VNbC (P3m1, trigonal) (on the lattice of TaNbC) was studied in LDA+SOC (remark: doubtful), where its avg. Fermi velocity vF equals 1.998 10⁵ m/s.

RuIr (P-6m2, hexagonal) was studied in SCAN (remark: doubtful), where its avg. Fermi velocity vF equals 5.902 10⁵ m/s.

RhGa3 (Pm-3m, cubic) was studied in PBEsol (remark: doubtful), where its avg. Fermi velocity vF equals 4.635 10⁵ m/s.

Ti2PtAl (P3m1, trigonal) (on the lattice of Ti2CuAl) was studied in PBE+rVV10L (remark: doubtful), where its avg. Fermi velocity vF equals 2.674 10⁵ m/s.

L11 PtCu (R-3m) (+1% biaxial strain in the (0001) plane) was studied in PBEsol, where its avg. Fermi velocity vF equals 7.122 10⁵ m/s, its Drude ħω_p (rms average over x, y and z) equals 6.845 eV, its ωp (basal plane) equals 7.667 eV, its bare c-axis plasma frequency ωp,c equals 4.797 eV, its direction-averaged ρλ equals 8.431 10⁻¹⁶ Ω m² and its product of resistivity and electron mean free path in the ab plane equals 6.820 10⁻¹⁶ Ω m².

Within r2SCAN, CaCuSe2 (P4/mmm, tetragonal) is found to have an avg. Fermi velocity vF of 7.493 10⁵ m/s.

TaGa3 (I4/mmm, tetragonal) was studied in vdW-DF (remark: doubtful), where its avg. Fermi velocity vF equals 3.719 10⁵ m/s.

Within PBE, Ni3Si (Pm-3m, cubic) is found to have an avg. Fermi velocity vF of 1.618 10⁵ m/s.

RuIrCuPt (P4mm, tetragonal) was studied in PBEsol (remark: doubtful), where its avg. Fermi velocity vF equals 4.529 10⁵ m/s.

Within PBE, NiAl2 (P-3m1) (remark: doubtful) is found to have an avg. Fermi velocity vF of 5.700 10⁵ m/s.

Within PBEsol, L12 Ni3Ge (+0.8% uniaxial strain along [111]) is found to have an avg. Fermi velocity vF of 1.626 10⁵ m/s, a Drude ħω_p (rms average over x, y and z) of 1.749 eV, an ωp (basal plane) of 1.756 eV, a bare c-axis plasma frequency ωp,c of 1.734 eV, a direction-averaged ρλ of 26.07 10⁻¹⁶ Ω m² and a product of resistivity and electron mean free path in the ab plane of 25.79 10⁻¹⁶ Ω m².

Within PBEsol, TiS (P-6m2) is found to have an avg. Fermi velocity vF of 2.294 10⁵ m/s.